Simulation summary

formula & space group & theory & volume scaling exponent of the magnetic moment & modulus of hydrostatic compression [GPa] \\
\hline
Fe2Pt9In & P4/mmm & DFT-r2SCAN & 0.36 & 237 \\
Y3Ni13B2 & P6/mmm & DFT-r2SCAN & 1.90 & 169 \\
YbRu3B2 & P6/mmm & DFT-r2SCAN & 5.43 & 226 \\
ZrFeCoAl & F-43m & DFT-r2SCAN & 2.92 & 117 \\
NbNi4Pt & F-43m & DFT-r2SCAN & 2.51 & 248 \\
La2CuCoO6 & P2_1/c & r²SCAN+U & 0.22 & 167 \\
MoMnGaC & P-6m2 & DFT-r2SCAN & 2.21 & 150 \\
Fe4Rh & R-3m & DFT-r2SCAN & 0.34 & 201 \\
K2CuFe(CN)6 & C2/m & DFT-r2SCAN & 0.16 & 29.5 \\
Co2PdP & Cmcm & DFT-r2SCAN & 0.83 & 191 \\
Ba5CaGa4 & C2/m & DFT-r2SCAN & 0.97 & 15.2 \\
ScZr4In5 & P4/mmm & DFT-r2SCAN & 0.93 & 93.1 \\